First-principles data

| Formula | Space group | Case | Theory | Density of states within about 0.4 eV of the Fermi level [states/eV per atom] |
|---|---|---|---|---|
| SnGe6Si | Cm | indium at the germanium position (site 4 of 12), site fraction 1/36 | GGA-PBEsol | 0.101 |
| NbHf5N6 | R32 | tin at the hafnium position (site 2 of 2), doped with 10% tin | HSE | 0.223 |